Calculated properties

Calculations on solid Co(tBu-amd)2 (molecular crystal, space group Aea2, 2 formula units per primitive cell) with r2SCAN-D4//rev-vdW-DF2 (remark: the same calculation in rev-vdW-DF2 missed its lab check on differences between like compounds; melting and decomposition are ignored; this method overstates metal-organics' vapor pressures, on average over tenfold; a very soft mode may overstate the entropy and pressure) yield a log10 vapour pressure (Pa) at 25 °C of 0.8, a log10 vapour pressure (Pa) at 50 °C of 2.3, a log10 vapour pressure (Pa) at 100 °C of 4.6 and a log10 vapour pressure (Pa) at 150 °C of 6.4.
Calculations on Ca/W co-doped tetragonal HfO2 (P42/nmc) with 3.12% Ca and 3.12% W on the cation sites (stress-free, one quasi-random Hf30CaWO64 cell) with r2SCAN+rVV10 (remark: the tetragonal cell is distorted, and is tetragonal only on average) yield a mean Born charge of calcium of 2.52 e, a mean Born charge of hafnium of 5.27 e, a mean Born charge of tungsten of 6.24 e and a mean Born charge of oxygen of -2.61 e.
With r2SCAN+rVV10//rev-vdW-DF2, we obtain for Ru(dmbd)(CO)3 adsorbed on Al-terminated RuAl(100) precovered with 1.9 CH3CH(CH2)CH3 per nm² (1.61 nm² cell, dmbd: 2,3-dimethylbutadiene) (remark: the same calculation in rev-vdW-DF2 missed its lab check on clean surfaces) an adsorption energy E_ads (negative = bound) of -1.42 eV and a change in E_ads with respect to the pristine surface (positive = less strongly bound) of -0.18 eV.
With transition-state theory on r2SCAN+rVV10, we obtain for a lone Nb adatom on stepped Cu(111) at the B step (triangular microfacet) (remark: this method missed its lab check on barriers; the adatom is metastable, as it's lower once it enters or rearranges the surface; functionals disagree on its spin) a jump rate per path over the step edge to the lower terrace at 25 °C of 0.017 s⁻¹, a jump rate per path over the step edge to the lower terrace at 100 °C of 11 s⁻¹, a jump rate per path over the step edge to the lower terrace at 250 °C of 19000 s⁻¹ and a jump rate per path over the step edge to the lower terrace at 400 °C of 1.1e+06 s⁻¹.